DFT results

Formula & Space group & Case & Method & Result \\
\hline
NiPdW & Pmmn & (032) facet, NSP calculation & r2SCAN meta-GGA & work function 5.0 eV \\
C$_{3}$Ti$_{2}$Zr$_{2}$ & C2/m & - & r2SCAN meta-GGA & energy of formation -0.9 eV per atom \\